Computed values

Task: estimate the MS-PBEl result for CaB2Se4 (space group Cccm) (remark: doubtful).
Answer: direction-averaged hole mass mh (harmonic mean) 0.568 mₑ

Q: What does v2-sregTM give for Cs4BiAsO5 (space group Cm) (remark: doubtful)?
A: The direction-averaged hole mass mh (harmonic mean) is 3.814 mₑ.

Q: What does HSE06+D3(BJ) give for C6H6N4O2 (space group P-1, no. 2) (remark: doubtful)?
A: The direction-averaged hole mass mh (harmonic mean) is 4.857 mₑ.

Task: estimate the LAK result for NaSbO3 (space group Cmcm, no. 63) (under uniaxial strain of +2% in the [010] direction) (remark: doubtful).
Answer: direction-averaged hole mass mh (harmonic mean) 1.518 mₑ

Q: What does r²SCAN-L give for Mg2HfTiN4 (space group P-1) (P-1 order) (remark: doubtful: the cells may differ in a second way, such as a distortion that only some of them made, so their differences needn't come from the stated change)?
A: The direction-averaged hole mass mh (harmonic mean) is 0.468 mₑ.

Q: What does HSE06+D3(BJ) give for C2H7N3Se2 (space group P-1, no. 2) (remark: doubtful)?
A: The direction-averaged hole mass mh (harmonic mean) is 2.685 mₑ.

Task: estimate the r²SCAN result for InMg3N3 (space group P63/mmc, no. 194) (remark: doubtful: the gap is so narrow that the bands may be inverted).
Answer: direction-averaged hole mass mh (harmonic mean) 0.723 mₑ

Q: What does DFT-LDA give for MgSe2 (space group Pa-3, no. 205) (constrained to the MgTe2 lattice) (remark: doubtful)?
A: The direction-averaged hole mass mh (harmonic mean) is 0.774 mₑ.

Q: What does GGA-PBEsol give for SrAuAgO2 (space group C2/c, no. 15)?
A: The direction-averaged hole mass mh (harmonic mean) is 0.454 mₑ.

Q: What does r²SCAN give for NaAuO2 (space group Cmcm) (+2% uniaxial strain along [010]) (remark: doubtful)?
A: The direction-averaged hole mass mh (harmonic mean) is 2.082 mₑ.

Task: estimate the r²SCAN result for PtS (space group P42/m, no. 84) (under +1.5% shear between [100] and [001]) (remark: doubtful).
Answer: direction-averaged hole mass mh (harmonic mean) 0.700 mₑ

Task: estimate the r²SCAN result for PtZnLu2O6 (space group C2/m, no. 12) (constrained to the La2ZnPtO6 lattice).
Answer: direction-averaged hole mass mh (harmonic mean) 1.653 mₑ

Task: estimate the r²SCAN result for Mg6GeO8 (space group Fm-3m, no. 225) ((001) biaxial strain, ε = +1.6%) (remark: doubtful).
Answer: direction-averaged hole mass mh (harmonic mean) 1.281 mₑ

Task: estimate the vdW-DF-cx result for Pb5GeO8 (space group P-1) (+1% biaxial strain in the (001) plane) (remark: doubtful).
Answer: direction-averaged hole mass mh (harmonic mean) 1.559 mₑ

Task: estimate the r²SCAN result for Ag6AsPO8 (space group R3, no. 146) ((10-10) biaxial strain, ε = -3%) (remark: doubtful: the cells may differ in a second way, such as a distortion that only some of them made, so their differences needn't come from the stated change).
Answer: direction-averaged hole mass mh (harmonic mean) 2.357 mₑ

Task: estimate the LMBJ result for ScBiO4 (space group Cmmm).
Answer: direction-averaged hole mass mh (harmonic mean) 2.149 mₑ

Task: estimate the WC result for Li4HF3 (space group Pm-3m, no. 221) (under uniaxial strain of -1.5% in the [111] direction).
Answer: direction-averaged hole mass mh (harmonic mean) 2.063 mₑ, energy relative to the unstrained structure 0.769 meV atom⁻¹ and uniaxial tensile stress (negative in compression) -2.037 GPa

Task: estimate the HSE06+D3 result for CdClI (space group P21/m, no. 11) (under uniaxial strain of +2.4% in the [001] direction) (remark: doubtful).
Answer: direction-averaged hole mass mh (harmonic mean) 0.698 mₑ

Q: What does HSE give for AgNaI6 (space group P-1, no. 2) ((001) biaxial strain, ε = +1.5%) (remark: doubtful)?
A: The direction-averaged hole mass mh (harmonic mean) is 0.493 mₑ.

Q: What does GLLB-SC give for ordered MgSe0.5S0.5 (space group P-4m2, no. 115) (under uniaxial strain of -1% in the [100] direction) (remark: doubtful)?
A: The direction-averaged hole mass mh (harmonic mean) is 0.756 mₑ.

Q: What does r²SCAN give for TlNaBr2Cl2 (space group Cm, no. 8) (remark: doubtful)?
A: The direction-averaged hole mass mh (harmonic mean) is 1.602 mₑ.

Q: What does HSE06+D3(BJ) give for C11H17NO3 (space group P1) (-1.5% uniaxial strain along [001]) (remark: doubtful)?
A: The direction-averaged hole mass mh (harmonic mean) is 5.798 mₑ.

Q: What does GGA-PBEsol give for InSbSe3 (space group Cc, no. 9)?
A: The direction-averaged hole mass mh (harmonic mean) is 0.500 mₑ.

Task: estimate the r²SCAN result for perovskite CaRbH3 ((001) biaxial strain, ε = +2.4%) (remark: doubtful).
Answer: direction-averaged hole mass mh (harmonic mean) 1.841 mₑ

Task: estimate the r²SCAN result for θ-Al2O3 (under uniaxial strain of +3.6% in the [100] direction).
Answer: direction-averaged hole mass mh (harmonic mean) 4.022 mₑ, energy relative to the unstrained structure 7.809 meV atom⁻¹ and uniaxial tensile stress (negative in compression) 7.736 GPa

Task: estimate the GGA-PBEsol result for hexagonal BiK3 (space group P63/mmc, no. 194) (at 2 GPa) (remark: doubtful: the gap is so narrow that the bands may be inverted).
Answer: direction-averaged hole mass mh (harmonic mean) 1.096 mₑ

Task: estimate the GGA-PBEsol result for TiMgO3 (space group R32, no. 155) (ordered R32 structure with 12% unlike-atom pairs).
Answer: direction-averaged hole mass mh (harmonic mean) 1.609 mₑ and relative energy taking the R-3 atomic ordering with 25% unlike-species pairs as zero 179.5 meV atom⁻¹

Task: estimate the GGA-PBEsol result for Cd3MgSe3Te (space group P3m1, no. 156) (remark: doubtful: the gap is so narrow that the bands may be inverted).
Answer: direction-averaged hole mass mh (harmonic mean) 0.199 mₑ

Task: estimate the vdW-DF3-opt2 result for C6H10N4O (space group P-1, no. 2) (at 0.5 GPa) (remark: doubtful).
Answer: direction-averaged hole mass mh (harmonic mean) 5.421 mₑ

Task: estimate the r²SCAN result for C18H16N2O4 (space group P-1, no. 2) ((100) in-plane biaxial strain of -3%, no out-of-plane cell relaxation) (remark: doubtful).
Answer: direction-averaged hole mass mh (harmonic mean) 5.125 mₑ

Task: estimate the DFT-LDA result for Zn3CdS3Te (space group R3m, no. 160).
Answer: direction-averaged hole mass mh (harmonic mean) 0.307 mₑ, arithmetic mean of the Voigt and Reuss shear moduli 25.50 GPa, modulus of elasticity (Hill average) 67.92 GPa, c11 108.9 GPa and c12 54.01 GPa

Q: What does SCAN give for Mo2MgCaN6 (space group P1, no. 1) ((010) biaxial strain, ε = -1%)?
A: The direction-averaged hole mass mh (harmonic mean) is 1.196 mₑ.